Calculations on boron sulfide (Cm) with r²SCAN with independent particles and HSE06's gap, at 589 nm yield a refractive-index anisotropy Δn at 589 nm (when below the direct energy gap) of 0.623 and a real part of the refractive index at 589 nm (provided the direct gap exceeds the photon energy) of 2.08. When AgAlS2 (chalcopyrite, I-42d) is measured, the band gap is 3.13 eV. With hybrid DFT (HSE06), we obtain for AgAlS2 (P3m1) a calculated band gap of 2.85 eV.